DFT results

We ran PBEsol ΔSCF on r2SCAN+rVV10 geometries on a surface Zn atom (bonded to 3 O, and to O of the adsorbate; level with the adsorbate-free surface's top heavy atom; Zn-O 1.93 to 2.07 Å, Zn-adsorbate O 1.94 Å) beside reacted HCOOH (split into CHO2 (on Zn) and H (on O)) on unfunctionalized (10-10) face of ZnO in the wurtzite structure (coverage 0.75 per nm²) (remark: its calibration, in a metal, may not carry over; other products may be lower) and found that its core-level Zn 2p3/2 binding energy (from the vacuum level of the adsorbate-free surface, calibrated to one measured line) is 1026.67 eV.